{"compound": "Cd8STe7", "space_group": "F-43m", "method": "r2SCAN+rVV10", "bulk modulus [GPa]": 44}
{"compound": "Cu2ZnSiSeS3", "space_group": "Cm", "method": "r2SCAN+rVV10", "bulk modulus [GPa]": 87}
{"compound": "Al2B2Co3", "space_group": "Cmmm", "method": "r²SCAN", "bulk modulus [GPa]": 205}
{"compound": "CuHfMnS4", "space_group": "Imma", "method": "r²SCAN", "bulk modulus [GPa]": 81}
{"compound": "GdISe", "space_group": "Pmmn", "method": "r2SCAN+rVV10", "bulk modulus [GPa]": 20}
{"compound": "BLuNi4", "space_group": "P6/mmm", "method": "r²SCAN", "bulk modulus [GPa]": 183}
{"compound": "Cu3Se2Te2V", "space_group": "Cmm2", "method": "r²SCAN", "bulk modulus [GPa]": 37}
{"compound": "LiSnTe2", "space_group": "R-3m", "method": "r²SCAN", "bulk modulus [GPa]": 35}
{"compound": "O10SnTi4", "space_group": "P-1", "method": "r²SCAN", "bulk modulus [GPa]": 196}
{"compound": "MgRh48W15", "space_group": "Fmm2", "method": "r²SCAN", "bulk modulus [GPa]": 304}
{"compound": "AlCCr2 MAX phase", "space_group": "P6_3/mmc", "method": "r²SCAN", "bulk modulus [GPa]": 167, "lab value": "bulk modulus = 138 GPa (sound velocities)"}
{"compound": "Dy2N3Zr2", "space_group": "C2/m", "method": "r²SCAN", "bulk modulus [GPa]": 162}
{"compound": "Fe6AlGe", "space_group": "P4/mmm", "method": "r²SCAN", "bulk modulus [GPa]": 159}
{"compound": "HfHo3Rh4", "space_group": "P4/mmm", "method": "r²SCAN", "bulk modulus [GPa]": 137}
{"compound": "Al5Rh3", "space_group": "Cmmm", "method": "r²SCAN", "bulk modulus [GPa]": 175}
{"compound": "CuMgO4V", "space_group": "Cmcm", "method": "r²SCAN", "bulk modulus [GPa]": 130}
{"compound": "AuMg3Sr4", "space_group": "P4/mmm", "method": "r²SCAN", "bulk modulus [GPa]": 24}
{"compound": "AgCoPO4", "space_group": "P-1", "method": "r2SCAN+U", "bulk modulus [GPa]": 92}
{"compound": "InNOZn", "space_group": "Pca2_1", "method": "r²SCAN", "bulk modulus [GPa]": 137}
{"compound": "CuEr4Pd3", "space_group": "Im-3m", "method": "r²SCAN", "bulk modulus [GPa]": 98}
{"compound": "BiGa8O24V7", "space_group": "P-3m1", "method": "r2SCAN+U", "bulk modulus [GPa]": 210}
{"compound": "AsLaO3", "space_group": "P2_1/m", "method": "r2SCAN+rVV10", "bulk modulus [GPa]": 113}
{"compound": "ZnSb2Te4", "space_group": "R-3m", "method": "r2SCAN+D4", "bulk modulus [GPa]": 31}
{"compound": "Ag2GeS3", "space_group": "P2_1/c", "method": "r²SCAN", "bulk modulus [GPa]": 39}
{"compound": "As2Ge", "space_group": "Pbam", "method": "r2SCAN+D4", "bulk modulus [GPa]": 26}
{"compound": "antiperovskite Mn3CuN", "space_group": "Pm-3m", "method": "r²SCAN", "bulk modulus [GPa]": 133}
{"compound": "Mo2O3", "space_group": "R-3c", "method": "r²SCAN", "bulk modulus [GPa]": 294}
{"compound": "B2CCo2Gd", "space_group": "I4/mmm", "method": "r²SCAN", "bulk modulus [GPa]": 185}
{"compound": "As8In7PdS32", "space_group": "C2", "method": "r2SCAN+rVV10", "bulk modulus [GPa]": 23}
{"compound": "CO2Sc3", "space_group": "Immm", "method": "r2SCAN+rVV10", "bulk modulus [GPa]": 186}
{"compound": "N3OZr4", "space_group": "Cmmm", "method": "r²SCAN", "bulk modulus [GPa]": 239}
{"compound": "In2Mg2S5", "space_group": "P-3m1", "method": "r2SCAN+rVV10", "bulk modulus [GPa]": 43}